BiISr2, (11-20)-oriented film, ~10 Å thick, indexed on the ordered crystal's axes / HSE / calculated energy gap: 1.28 eV
ZrMoO4 [Cmmm], neutral Mo vacancy, 24-atom cell, from the pure elements / GGA-PBEsol / formation enthalpy: 0.95 eV
Cl6InNiRb(11-20) surface [P312, #149], 9.5 Å thick layer / r²SCAN+rVV10 / E_vac − E_CBM: 4.95 eV
AlSiSrZn2(100) surface [I4mm, #107], 4.2 Å thick layer / SG4 / density of electronic states g(E) within roughly 0.2 eV on either side of the Fermi level: 0.469 states/eV per atom